Calculated properties

harmonic transition-state theory on rev-vdW-DF2 run on the reaction Ru(C2H5)Cp(CO)* → Ru(C2H5)(Cp)* + CO* on Ru(10-15) (remark: this method missed its lab check on barriers; the barrier may be far too high, as the path may not begin at the reactant's lowest pose) finished: log10(kf/s⁻¹) at 200 °C = 7.5, log10(kf/s⁻¹) at 300 °C = 8.5, log10(kf/s⁻¹) at 400 °C = 9.1, log10 of the backward rate constant in site⁻¹ s⁻¹ at 300 °C and unit coverages = 7.3
harmonic transition-state theory on RPBE//rev-vdW-DF2 run on the reaction Al(CH3)I2* → AlI2* + CH3* on Al-terminated θ-CuAl2(001) finished: log10(kf/s⁻¹) at 200 °C = 2.9, log10(kf/s⁻¹) at 300 °C = 4.6, log10(kf/s⁻¹) at 400 °C = 5.7, log10 of the backward rate constant in site⁻¹ s⁻¹ at 300 °C and unit coverages = 5.5, common logarithm of the reaction probability per molecule striking the surface from the gas at 300 °C = -3.6
harmonic transition-state theory on optB88-vdW//rev-vdW-DF2 run on the reaction CHCHCHCH(CH)O* + O* → CHCHCHCH(C)O* + OH* on Mo(111) (remark: the same calculation in rev-vdW-DF2 missed its lab check on barriers) finished: log10 of the forward rate constant in s⁻¹ at 200 °C, per site at unit coverages = 2.9, log10 of the forward rate constant in s⁻¹ at 300 °C, per site at unit coverages = 4.7, log10 of the forward rate constant in s⁻¹ at 400 °C, per site at unit coverages = 6.0, log10 of the backward rate constant in site⁻¹ s⁻¹ at 300 °C and unit coverages = 4.0
harmonic transition-state theory on r2SCAN+rVV10//rev-vdW-DF2 run on elementary step Si2H6_ad → 2 SiH3_ad on Ir(111) with a Si precoverage of 7.8 × 10¹⁴ atoms/cm², surface cell area 1.03 nm² (remark: the same calculation in rev-vdW-DF2 missed its lab check on clean surfaces' barriers) finished: log10(kf/s⁻¹) at 200 °C = 5.0, log10(kf/s⁻¹) at 300 °C = 6.1, log10(kf/s⁻¹) at 400 °C = 6.8, log10 of the backward rate constant in site⁻¹ s⁻¹ at 300 °C and unit coverages = -7.4, common logarithm of the reaction probability per molecule striking the surface from the gas at 300 °C = -5.8
harmonic transition-state theory on r2SCAN+rVV10//rev-vdW-DF2 run on scission of surface-bound CCHCHCHCO into surface-bound CHCHCHC and CO on Ni(111) (remark: the same calculation in rev-vdW-DF2 missed its lab check on barriers) finished: log10(kf/s⁻¹) at 200 °C = 7.8, log10(kf/s⁻¹) at 300 °C = 8.8, log10(kf/s⁻¹) at 400 °C = 9.5, log10 of the backward rate constant in site⁻¹ s⁻¹ at 300 °C and unit coverages = 2.6
harmonic transition-state theory on r2SCAN+rVV10//rev-vdW-DF2 run on EtCp* + O* → cyclo[C(CHCH3)CHCHCHCH]* + OH* on Rh(111) (remark: the same calculation in rev-vdW-DF2 missed its lab check on barriers; the barrier may be too low, as DFT didn't follow the whole path; the slab's lower magnetic state isn't used) finished: log10 of the forward rate constant in s⁻¹ at 200 °C, per site at unit coverages = 1.8, log10 of the forward rate constant in s⁻¹ at 300 °C, per site at unit coverages = 3.8, log10 of the forward rate constant in s⁻¹ at 400 °C, per site at unit coverages = 5.2, log10 of the backward rate constant in site⁻¹ s⁻¹ at 300 °C and unit coverages = 1.2
harmonic transition-state theory on RPBE//rev-vdW-DF2 run on reaction W(cyclo[CCHCHCHCHCH])(C6H6)* → W(C6H6)* + cyclo[CCHCHCHCHCH]* on Si-terminated tetragonal WSi2(112) finished: log10(kf/s⁻¹) at 200 °C = 12.1, log10(kf/s⁻¹) at 300 °C = 12.3, log10(kf/s⁻¹) at 400 °C = 12.4, log10 of the backward rate constant in site⁻¹ s⁻¹ at 300 °C and unit coverages = -4.9
harmonic transition-state theory on optB88-vdW//rev-vdW-DF2 run on the reaction MoI* + H* → Mo* + HI* on Si-terminated tetragonal MoSi2(112) (remark: the same calculation in rev-vdW-DF2 missed its lab check on barriers) finished: log10 of the forward rate constant in s⁻¹ at 200 °C, per site at unit coverages = -13.7, log10 of the forward rate constant in s⁻¹ at 300 °C, per site at unit coverages = -9.1, log10 of the forward rate constant in s⁻¹ at 400 °C, per site at unit coverages = -5.8, log10 of the backward rate constant in site⁻¹ s⁻¹ at 300 °C and unit coverages = 12.1
harmonic transition-state theory on RPBE//rev-vdW-DF2 run on Cu(acac)2 → Cu(CH3C(O)CHC(CH2)O)(acac) + H (all species adsorbed on Cu(111)), acac: acetylacetonate (remark: the reactant is unbound in this method, so this means little) finished: log10(kf/s⁻¹) at 200 °C = -2.5, log10(kf/s⁻¹) at 300 °C = 0.1, log10(kf/s⁻¹) at 400 °C = 1.9
harmonic transition-state theory on RPBE//rev-vdW-DF2 run on transfer of SiCl3 from adsorbed cyclo[C(CH3)(SiCl3)CHCHCHCH] to the Si-terminated (011) face of PtSi (axis order b < a < c) to leave an adsorbed MeCp ligand (remark: further bonds break past the saddle) finished: log10(kf/s⁻¹) at 200 °C = -5.1, log10(kf/s⁻¹) at 300 °C = -1.7, log10(kf/s⁻¹) at 400 °C = 0.7, log10 of the backward rate constant in site⁻¹ s⁻¹ at 300 °C and unit coverages = -9.8, common logarithm of the reaction probability per molecule striking the surface from the gas at 300 °C = -18.3
harmonic transition-state theory on r2SCAN+rVV10//rev-vdW-DF2 run on the reaction Mo(NH3)Br* → Mo(NH3)* + Br* on Mo/N-terminated β-Mo2N(001) (remark: the same calculation in rev-vdW-DF2 missed its lab check on barriers) finished: log10(kf/s⁻¹) at 200 °C = 10.7, log10(kf/s⁻¹) at 300 °C = 11.1, log10(kf/s⁻¹) at 400 °C = 11.3, log10 of the backward rate constant in site⁻¹ s⁻¹ at 300 °C and unit coverages = 11.6